{"compound": "Nb2Ta2CN", "space_group": "No. 6", "method": "hybrid DFT (HSE06)", "D(E) averaged from about 0.2 eV below to about 0.2 eV above EF [states/eV per atom]": 0.327}
{"compound": "Ga2In2SbN5", "space_group": "No. 160", "method": "hybrid DFT (HSE06)", "D(E) averaged from about 0.2 eV below to about 0.2 eV above EF [states/eV per atom]": 0.231}
{"compound": "Al4N2PSb", "space_group": "Pm", "method": "HSE12", "D(E) averaged from about 0.2 eV below to about 0.2 eV above EF [states/eV per atom]": 0.091}
{"compound": "V2Ru", "space_group": "P4/mmm", "method": "AM05", "D(E) averaged from about 0.2 eV below to about 0.2 eV above EF [states/eV per atom]": 0.886}
{"compound": "IrB", "space_group": "No. 63", "method": "vdW-DF-cx", "D(E) averaged from about 0.2 eV below to about 0.2 eV above EF [states/eV per atom]": 0.200, "average vF [10⁵ m/s]": 5.897}
{"compound": "BSi2Sb", "space_group": "No. 122", "method": "DFT (PBEsol)", "D(E) averaged from about 0.2 eV below to about 0.2 eV above EF [states/eV per atom]": 0.092, "G_VRH [GPa]": 63.21, "VRH-averaged elastic modulus E [GPa]": 155.7, "elastic stiffness c11 [GPa]": 167.7, "elastic stiffness c12 [GPa]": 60.09, "elastic stiffness c13 [GPa]": 66.52}
{"compound": "ordered TiGa0.5Al0.5", "space_group": "No. 225", "system": "fixed Sc2GaAl cell", "method": "hybrid DFT (HSE06)", "D(E) averaged from about 0.2 eV below to about 0.2 eV above EF [states/eV per atom]": 0.695, "spin polarisation near the Fermi level [%]": 53.53, "largest atomic spin magnetic moment [μB]": 0.869}
{"compound": "ZrVC", "space_group": "Cmmm", "system": "on the lattice of TiVC", "method": "r²SCAN-L", "D(E) averaged from about 0.2 eV below to about 0.2 eV above EF [states/eV per atom]": 0.520}
{"compound": "AlAgY", "space_group": "No. 189", "method": "DFT (LDA)", "D(E) averaged from about 0.2 eV below to about 0.2 eV above EF [states/eV per atom]": 0.618}
{"compound": "AgInSn", "space_group": "P42/mmc", "method": "optB86b-vdW", "D(E) averaged from about 0.2 eV below to about 0.2 eV above EF [states/eV per atom]": 0.388}
{"compound": "Hf2Ge", "space_group": "No. 140", "system": "(001) in-plane biaxial strain of -3%", "method": "DFT (LDA)", "D(E) averaged from about 0.2 eV below to about 0.2 eV above EF [states/eV per atom]": 0.506}
{"compound": "SnAu2", "space_group": "No. 139", "method": "DFT (PBEsol)", "D(E) averaged from about 0.2 eV below to about 0.2 eV above EF [states/eV per atom]": 0.258, "average vF [10⁵ m/s]": 11.41, "G_VRH [GPa]": 23.92, "VRH-averaged elastic modulus E [GPa]": 66.91, "elastic stiffness c11 [GPa]": 116.4, "elastic stiffness c12 [GPa]": 98.26}
{"compound": "HgAu2Te2", "space_group": "No. 59", "method": "hybrid DFT (HSE06)", "remark": "doubtful", "D(E) averaged from about 0.2 eV below to about 0.2 eV above EF [states/eV per atom]": 0.352}
{"compound": "TiGeSi", "space_group": "Fdd2", "method": "PBEsol+SOC", "D(E) averaged from about 0.2 eV below to about 0.2 eV above EF [states/eV per atom]": 0.369}
{"compound": "GaNiPtZr", "space_group": "No. 187", "method": "DFT (r2SCAN)", "D(E) averaged from about 0.2 eV below to about 0.2 eV above EF [states/eV per atom]": 0.545}
{"compound": "YGe3", "space_group": "No. 63", "system": "(010) in-plane biaxial strain of +1.6%", "method": "DFT (r2SCAN)", "D(E) averaged from about 0.2 eV below to about 0.2 eV above EF [states/eV per atom]": 0.312, "energy relative to the unstrained structure [meV atom⁻¹]": 5.386, "avg. in-plane stress (+ = tension) [GPa]": 2.548}
{"compound": "ordered Sn0.5Si0.125Ge0.375", "space_group": "No. 25", "system": "+2.25% shear, axes [001] and [100]", "method": "DFT (PBEsol)", "D(E) averaged from about 0.2 eV below to about 0.2 eV above EF [states/eV per atom]": 0.131, "energy relative to the unstrained structure [meV atom⁻¹]": 1.449, "shear stress [GPa]": 0.752}
{"compound": "GaPdLaCa", "space_group": "No. 216", "method": "WC", "D(E) averaged from about 0.2 eV below to about 0.2 eV above EF [states/eV per atom]": 0.758, "average vF [10⁵ m/s]": 4.137}
{"compound": "ScInBiO2", "space_group": "I4mm", "method": "DFT (r2SCAN)", "D(E) averaged from about 0.2 eV below to about 0.2 eV above EF [states/eV per atom]": 0.193}
{"compound": "Si7C", "space_group": "No. 115", "system": "(110) in-plane biaxial strain of -2.4%", "method": "DFT (PBEsol)", "D(E) averaged from about 0.2 eV below to about 0.2 eV above EF [states/eV per atom]": 0.066, "energy relative to the unstrained structure [meV atom⁻¹]": 12.47, "avg. in-plane stress (+ = tension) [GPa]": -4.891}
{"compound": "NbVCo2Sb2", "space_group": "P-4m2", "method": "optB86b-vdW+SOC", "D(E) averaged from about 0.2 eV below to about 0.2 eV above EF [states/eV per atom]": 0.930, "largest atomic spin magnetic moment [μB]": 1.739, "highest atom-resolved orbital moment mL in absolute value [μB]": 0.034}
{"compound": "Al3Ni5", "space_group": "No. 229", "method": "LDA (VWN)", "D(E) averaged from about 0.2 eV below to about 0.2 eV above EF [states/eV per atom]": 0.573}
{"compound": "ordered LaCuGe0.5Si0.5", "space_group": "No. 99", "method": "optB88-vdW", "D(E) averaged from about 0.2 eV below to about 0.2 eV above EF [states/eV per atom]": 0.550}
{"compound": "BAl4Sb3As2", "space_group": "R3m", "method": "hybrid DFT (HSE06)", "D(E) averaged from about 0.2 eV below to about 0.2 eV above EF [states/eV per atom]": 0.031}
{"compound": "ScCu2Zn", "space_group": "Fm-3m", "method": "hybrid DFT (HSE06)", "D(E) averaged from about 0.2 eV below to about 0.2 eV above EF [states/eV per atom]": 0.504, "average vF [10⁵ m/s]": 6.043}
{"compound": "ordered Mg0.5Zn0.5Sr", "space_group": "No. 225", "system": "fixed MgLa2Zn cell", "method": "MS0", "D(E) averaged from about 0.2 eV below to about 0.2 eV above EF [states/eV per atom]": 0.643, "average vF [10⁵ m/s]": 4.878}
{"compound": "Y2C", "space_group": "No. 164", "method": "DFT (PBEsol)", "D(E) averaged from about 0.2 eV below to about 0.2 eV above EF [states/eV per atom]": 0.983, "average vF [10⁵ m/s]": 2.392, "E − E(R-3m) [meV atom⁻¹]": 22.40}
{"compound": "NiVSi", "space_group": "No. 12", "method": "DFT (PBEsol)", "D(E) averaged from about 0.2 eV below to about 0.2 eV above EF [states/eV per atom]": 0.716, "G_VRH [GPa]": 64.16, "VRH-averaged elastic modulus E [GPa]": 174.2, "orientationally averaged unscreened plasma frequency [eV]": 2.931, "(ρλ)_avg over directions [10⁻¹⁶ Ω m²]": 15.30, "Poisson's ratio (Hill)": 0.358}
{"compound": "Sn3S3Se2Te", "space_group": "No. 156", "method": "r²SCAN+rVV10", "D(E) averaged from about 0.2 eV below to about 0.2 eV above EF [states/eV per atom]": 0.149}
{"compound": "AgNi7", "space_group": "No. 225", "method": "optB88-vdW", "D(E) averaged from about 0.2 eV below to about 0.2 eV above EF [states/eV per atom]": 1.550, "spin polarisation near the Fermi level [%]": -76.53, "largest atomic spin magnetic moment [μB]": 0.606}
{"compound": "Zr2TiCu", "space_group": "P4/mmm", "method": "DFT (PBEsol)", "D(E) averaged from about 0.2 eV below to about 0.2 eV above EF [states/eV per atom]": 0.784, "average vF [10⁵ m/s]": 3.046, "G_VRH [GPa]": 46.71, "VRH-averaged elastic modulus E [GPa]": 123.7, "elastic stiffness c11 [GPa]": 182.6, "elastic stiffness c12 [GPa]": 64.48}
{"compound": "Rh2TaW3", "space_group": "No. 42", "method": "DFT (LDA)", "D(E) averaged from about 0.2 eV below to about 0.2 eV above EF [states/eV per atom]": 0.969}